formula	system	theory	remark	result
gas-phase silyl group transfer between WOF4 and SiHCl3 producing WO(SiCl3)F3 and HF	-	ωB97M-V//ωB97X-D3(BJ)	not checked against measurements	reaction enthalpy at 298 K 131.2 kJ/mol; Gibbs energy of reaction at 100 °C and 1 bar 135.1 kJ/mol; Gibbs energy of reaction at 200 °C and 1 bar 136.9 kJ/mol; Gibbs energy of reaction at 300 °C and 1 bar 138.8 kJ/mol; Gibbs energy of reaction at 400 °C and 1 bar 140.6 kJ/mol
gas-phase exchange Mo(CH2CHCH2)Cp(CO)2 + TiCl4 = MoCpCl(CO)2 + Ti(CH2CHCH2)Cl3	-	ωB97M-V//ωB97X-D3(BJ)	not checked against measurements	reaction enthalpy at 298 K 134.5 kJ/mol; Gibbs energy of reaction at 100 °C and 1 bar 117.0 kJ/mol; Gibbs energy of reaction at 200 °C and 1 bar 112.8 kJ/mol; Gibbs energy of reaction at 300 °C and 1 bar 108.6 kJ/mol; Gibbs energy of reaction at 400 °C and 1 bar 104.4 kJ/mol
vapor-phase protolysis RhCp(CO)2 + PH3 → Rh(PH2)(CO)2 + C5H6	-	PBE0-D3(BJ)//ωB97X-D3(BJ)	the same calculation in ωB97M-V missed its lab check on transition metals' reaction enthalpies	reaction enthalpy at 298 K 132.0 kJ/mol
gas-phase silyl group transfer between GeH4 and SiH2Cl2 producing GeH3SiHCl2 and H2	-	r²SCAN-D4//ωB97X-D3(BJ)	not checked against measurements	reaction enthalpy at 298 K -5.1 kJ/mol
gas-phase abstraction Ti(N(CH3)2)2Cl2 + H → Ti(CH3NCH2)(N(CH3)2)Cl2 + H2	-	ωB97M-V//ωB97X-D3(BJ)	this method missed its lab check on transition metals' reaction enthalpies	reaction enthalpy at 298 K -125.1 kJ/mol; Gibbs energy of reaction at 100 °C and 1 bar -134.0 kJ/mol; Gibbs energy of reaction at 200 °C and 1 bar -136.0 kJ/mol; Gibbs energy of reaction at 300 °C and 1 bar -137.9 kJ/mol; Gibbs energy of reaction at 400 °C and 1 bar -139.7 kJ/mol
gas-phase abstraction reaction of F atoms with In(CH3)3 to give In(CH2)(CH3)2 and HF	-	PW6B95-D3(BJ)//ωB97X-D3(BJ)	-	reaction enthalpy at 298 K -140.7 kJ/mol
gas-phase protolysis Ta((CH3)3CN)(N(CH3)2)3 + (CH3)2NNH2 → Ta(CH3N(CH3)NH)((CH3)3CN)(N(CH3)2)2 + HN(CH3)2	-	PBE0-D3(BJ)//ωB97X-D3(BJ)	the same calculation in ωB97M-V missed its lab check on transition metals' reaction enthalpies	reaction enthalpy at 298 K -31.6 kJ/mol
gas-phase ligand-exchange reaction VOCl3 + SiH(CH3)3 → VH(O)Cl2 + SiCl(CH3)3	-	ωB97M-V//ωB97X-D3(BJ)	not checked against measurements	reaction enthalpy at 298 K 3.3 kJ/mol; Gibbs energy of reaction at 100 °C and 1 bar -1.9 kJ/mol; Gibbs energy of reaction at 200 °C and 1 bar -3.4 kJ/mol; Gibbs energy of reaction at 300 °C and 1 bar -5.0 kJ/mol; Gibbs energy of reaction at 400 °C and 1 bar -6.6 kJ/mol
the gas-phase silylation SnCl2 + SiHCl3 → Sn(SiCl3)Cl + HCl	-	PW6B95-D3(BJ)//ωB97X-D3(BJ)	not checked against measurements	reaction enthalpy at 298 K 123.2 kJ/mol
the gas-phase ligand exchange NbH3Cp2 + Zn(C2H5)2 → NbH2(C2H5)Cp2 + ZnH(C2H5)	-	ωB97M-V//ωB97X-D3(BJ)	not checked against measurements	reaction enthalpy at 298 K 45.5 kJ/mol; Gibbs energy of reaction at 100 °C and 1 bar 52.2 kJ/mol; Gibbs energy of reaction at 200 °C and 1 bar 53.2 kJ/mol; Gibbs energy of reaction at 300 °C and 1 bar 54.0 kJ/mol; Gibbs energy of reaction at 400 °C and 1 bar 54.7 kJ/mol
gas-phase protolysis NbH3Cp2 + HCl → NbH3CpCl + CpH	-	ωB97M-V//ωB97X-D3(BJ)	this method missed its lab check on transition metals' reaction enthalpies	reaction enthalpy at 298 K 83.2 kJ/mol; Gibbs energy of reaction at 100 °C and 1 bar 61.6 kJ/mol; Gibbs energy of reaction at 200 °C and 1 bar 56.1 kJ/mol; Gibbs energy of reaction at 300 °C and 1 bar 50.8 kJ/mol; Gibbs energy of reaction at 400 °C and 1 bar 45.6 kJ/mol
gas-phase ligand-exchange reaction Hf(CH3O)4 + GeH4 → HfH(CH3O)3 + GeH3OCH3	-	ωB97M-V//ωB97X-D3(BJ)	not checked against measurements	reaction enthalpy at 298 K 136.9 kJ/mol; Gibbs energy of reaction at 100 °C and 1 bar 125.1 kJ/mol; Gibbs energy of reaction at 200 °C and 1 bar 120.4 kJ/mol; Gibbs energy of reaction at 300 °C and 1 bar 115.4 kJ/mol; Gibbs energy of reaction at 400 °C and 1 bar 110.2 kJ/mol
the gas-phase ligand exchange MoO2(acac)2 + AlCl3 → MoO2(acac)Cl + Al(acac)Cl2	acac: acetylacetonate	PBE0-D3(BJ)//ωB97X-D3(BJ)	not checked against measurements	reaction enthalpy at 298 K -128.0 kJ/mol
the gas-phase abstraction B(CH3)3 + OH → B(CH2)(CH3)2 + H2O	-	r²SCAN-D4//ωB97X-D3(BJ)	-	reaction enthalpy at 298 K -92.3 kJ/mol
the gas-phase abstraction Zn(C2H5)2 + O → Zn(C2H4)(C2H5) + OH	-	ωB97M-V//ωB97X-D3(BJ)	-	reaction enthalpy at 298 K -41.0 kJ/mol; Gibbs energy of reaction at 100 °C and 1 bar -50.5 kJ/mol; Gibbs energy of reaction at 200 °C and 1 bar -53.3 kJ/mol; Gibbs energy of reaction at 300 °C and 1 bar -56.4 kJ/mol; Gibbs energy of reaction at 400 °C and 1 bar -59.5 kJ/mol
gas-phase abstraction NbH3Cp2 + CH3 → NbH2Cp2 + CH4	-	ωB97M-V//ωB97X-D3(BJ)	this method missed its lab check on transition metals' reaction enthalpies	reaction enthalpy at 298 K -189.9 kJ/mol; Gibbs energy of reaction at 100 °C and 1 bar -189.7 kJ/mol; Gibbs energy of reaction at 200 °C and 1 bar -189.2 kJ/mol; Gibbs energy of reaction at 300 °C and 1 bar -188.4 kJ/mol; Gibbs energy of reaction at 400 °C and 1 bar -187.5 kJ/mol
gas-phase protolysis Si(CH3)3(N(CH3)2) + CH3CH2OH → Si(CH3)2(N(CH3)2)(OCH2CH3) + CH4	-	PBE0-D3(BJ)//ωB97X-D3(BJ)	-	reaction enthalpy at 298 K -113.9 kJ/mol
gas-phase ligand-exchange reaction In(CH3)F2 + Al(CH3)3 → In(CH3)2F + Al(CH3)2F	-	CCSD(T)//ωB97X-D3(BJ)	not checked against measurements	reaction enthalpy at 298 K -125.8 kJ/mol
gas-phase reaction TiCl3F + HF → TiCl2F2 + HCl	-	CCSD(T)//ωB97X-D3(BJ)	the same calculation in ωB97M-V missed its lab check on transition metals' reaction enthalpies	reaction enthalpy at 298 K -18.2 kJ/mol
gas-phase ligand exchange PtH2(CH3)Cp + BH3 → PtH3Cp + BH2CH3	-	ωB97M-V//ωB97X-D3(BJ)	not checked against measurements	reaction enthalpy at 298 K -85.2 kJ/mol; Gibbs energy of reaction at 100 °C and 1 bar -99.3 kJ/mol; Gibbs energy of reaction at 200 °C and 1 bar -103.1 kJ/mol; Gibbs energy of reaction at 300 °C and 1 bar -106.9 kJ/mol; Gibbs energy of reaction at 400 °C and 1 bar -110.7 kJ/mol
gas-phase ligand-exchange reaction SiH3I + BH3 → SiH4 + BH2I	-	PBE0-D3(BJ)//ωB97X-D3(BJ)	not checked against measurements	reaction enthalpy at 298 K -0.2 kJ/mol
gas-phase ligand-exchange reaction SnH2(CH3)2 + SiH4 → SnH3(CH3) + SiH3CH3	-	ωB97M-V//ωB97X-D3(BJ)	not checked against measurements	reaction enthalpy at 298 K -18.6 kJ/mol; Gibbs energy of reaction at 100 °C and 1 bar -20.6 kJ/mol; Gibbs energy of reaction at 200 °C and 1 bar -21.5 kJ/mol; Gibbs energy of reaction at 300 °C and 1 bar -22.4 kJ/mol; Gibbs energy of reaction at 400 °C and 1 bar -23.4 kJ/mol
gas-phase protolysis SiH3N(CH3)2 + HN(CH3)2 → SiH2(N(CH3)2)2 + H2	-	ωB97M-V//ωB97X-D3(BJ)	-	reaction enthalpy at 298 K -61.2 kJ/mol; Gibbs energy of reaction at 100 °C and 1 bar -40.3 kJ/mol; Gibbs energy of reaction at 200 °C and 1 bar -34.4 kJ/mol; Gibbs energy of reaction at 300 °C and 1 bar -28.7 kJ/mol; Gibbs energy of reaction at 400 °C and 1 bar -23.2 kJ/mol
gas-phase reaction WO2ClI + HI → WO2I2 + HCl	-	ωB97M-V//ωB97X-D3(BJ)	this method missed its lab check on transition metals' reaction enthalpies	reaction enthalpy at 298 K 6.9 kJ/mol; Gibbs energy of reaction at 100 °C and 1 bar 10.3 kJ/mol; Gibbs energy of reaction at 200 °C and 1 bar 11.4 kJ/mol; Gibbs energy of reaction at 300 °C and 1 bar 12.4 kJ/mol; Gibbs energy of reaction at 400 °C and 1 bar 13.6 kJ/mol
gas-phase ligand exchange Co(Me-amd)2 + BH3 → CoH(Me-amd) + BH2N(C(CH3)(NCH3))(CH3)	Me-amd: N,N'-dimethylacetamidinate	PW6B95-D3(BJ)//ωB97X-D3(BJ)	not checked against measurements	reaction enthalpy at 298 K -15.2 kJ/mol
gas-phase reaction Ni(acac)2 + SiH2I2 → Ni(acac)I + SiH2IOC(CH3)(CHC(CH3)(O))	acac: acetylacetonate	PW6B95-D3(BJ)//ωB97X-D3(BJ)	not checked against measurements; a ground state's spin is unsure	reaction enthalpy at 298 K 7.1 kJ/mol
the gas-phase protolysis NbH3Cp2 + N2H4 → NbH3(NH2NH)Cp + CpH	-	PW6B95-D3(BJ)//ωB97X-D3(BJ)	the same calculation in ωB97M-V missed its lab check on transition metals' reaction enthalpies	reaction enthalpy at 298 K 119.7 kJ/mol
gas-phase abstraction SiH(N(CH3)2)3 + Br → SiH(N(CH2)(CH3))(N(CH3)2)2 + HBr	-	PW6B95-D3(BJ)//ωB97X-D3(BJ)	-	reaction enthalpy at 298 K 11.8 kJ/mol
gas-phase ligand-exchange reaction PtF6 + SiH(CH3)3 → PtHF5 + SiF(CH3)3	-	ωB97M-V//ωB97X-D3(BJ)	not checked against measurements; a species has a lower, rearranged form; strong spin-orbit coupling is left out	reaction enthalpy at 298 K -266.2 kJ/mol; Gibbs energy of reaction at 100 °C and 1 bar -281.5 kJ/mol; Gibbs energy of reaction at 200 °C and 1 bar -285.4 kJ/mol; Gibbs energy of reaction at 300 °C and 1 bar -289.4 kJ/mol; Gibbs energy of reaction at 400 °C and 1 bar -293.3 kJ/mol
gas-phase silyl group transfer between SiBr4 and SiH2Cl2 producing SiHCl2SiBr3 and HBr	-	r²SCAN-D4//ωB97X-D3(BJ)	not checked against measurements	reaction enthalpy at 298 K 74.3 kJ/mol
gas-phase protolysis Ta((CH3)3CN)(N(CH3)2)3 + H2O2 → Ta((CH3)3CN)(N(CH3)2)2(OOH) + HN(CH3)2	-	ωB97M-V//ωB97X-D3(BJ)	this method missed its lab check on transition metals' reaction enthalpies	reaction enthalpy at 298 K -65.4 kJ/mol; Gibbs energy of reaction at 100 °C and 1 bar -68.9 kJ/mol; Gibbs energy of reaction at 200 °C and 1 bar -70.3 kJ/mol; Gibbs energy of reaction at 300 °C and 1 bar -71.6 kJ/mol; Gibbs energy of reaction at 400 °C and 1 bar -73.0 kJ/mol
the gas-phase protolysis MgCp2 + N2H4 → Mg(NH2NH)Cp + CpH	-	CCSD(T)//ωB97X-D3(BJ)	-	reaction enthalpy at 298 K 85.2 kJ/mol